Simulation summary

Crystal	Space group	Case	Method	Remark	Result
MnGa2O4	C2/m	-	r2SCAN+rVV10	not the ground state; doubtful: it includes the strain energy of another functional's geometry	heat of formation -2.0 eV atom⁻¹
ordered Sn1.5Si1.5N4	Pm	-	DFT (PBEsol)	-	cell volume per atom 13 Å³ per atom
Cs2VF4	I4/mmm	(100) facet, slab thickness = 4.2 Å	DFT (r2SCAN)	not the ground state	ionisation energy 1.4 eV
Co3NiO8	R-3m	nanosheet, 2-layer stack	r2SCAN+rVV10	-	average distance from each atom to its closest neighbor 1.850 angstrom; z_max − z_min of the atomic positions 6.245 angstrom; average interlayer spacing 4.369 angstrom
Pd13Si2	P-1	-	vdW-DF2	-	DOS within ~0.4 eV of E_F 0.830 states/eV per atom
Co7Cu	Imm2	(100) facet, slab thickness = 4.9 Å	DFT (PBEsol)	-	net spin moment 1.5 μ_B/atom
Sr3Ca3Ga4P8	C2	-	DFT (LDA)	-	directionally averaged hole effective mass (harmonic mean) 0.295 m_e
ordered PbS0.5Te0.5	R3m	(11-20) facet, slab thickness = 10.6 Å	HISS	-	ionisation energy 5.1 eV
Sc2InSi2	P4/mbm	-	DFT (r2SCAN)	-	cell volume per atom 19 Å³ per atom
Pt3Pd2Ga	C2/m	-	DFT (PBEsol)	-	cell volume per atom 15 Å³ per atom
TiNi2Si6	P-3m1	(10-10) facet, slab thickness = 6.4 Å	vdW-DF	-	calculated VBM–CBM gap 0.0 eV
MgAgCl3	P-31m	(10-10) facet, slab thickness = 5.7 Å	DFT (LDA)	doubtful: it includes the strain energy of another functional's geometry	surface energy σ 0.5 J/m^2
Rb3TaS2Se2	Fmm2	As_S center, x_As = 25%	DFT (r2SCAN)	-	total spin magnetic moment of the cell 1 μ_B; largest local spin magnetic moment μ_spin 0.377 μ_B
Sc2IrPt	P4/mmm	(110) surface, 4.5 Å film	WC	doubtful: it includes the strain energy of another functional's geometry	surface energy σ 1.5 J/m^2
Ta3Mo	Pmma	-	DFT (PBEsol)	-	cell volume per atom 17 Å³ per atom
V2Pd3	I4/mmm	-	MEAM (force field)	-	cell volume per atom 14 Å³ per atom